bare Cu(100) surface relative to amorphous SiO2 with 4.1 OH nm⁻², initial uptake of HfCl4 after the inhibitor aniline (100 Pa; a layer with a one-molecule gap in each cell wherever it stays), precursor at 10 Pa
functional: transition-state theory on optB88-vdW//r²SCAN+rVV10 (no better than guessing on published processes)
remark: r2SCAN+rVV10 missed its lab check on sticking probabilities; first steps on ideal surfaces, not a film's selectivity; one patch of a glass that a learned potential made; the limits are for a further step that takes 1 s or no time; the slab has a lower form; this approach missed its lab check on selectivity; uptake on Cu(100) may be too high
lower limit of log10 of the uptake rate on Cu(100) over that on SiO2 (250 °C): -7.8
lower limit of log10 of the uptake rate on Cu(100) over that on SiO2 (350 °C): -9.0
upper limit of log10 of the uptake rate on Cu(100) over that on SiO2 (250 °C): 0.0
upper limit of log10 of the uptake rate on Cu(100) over that on SiO2 (350 °C): 0.1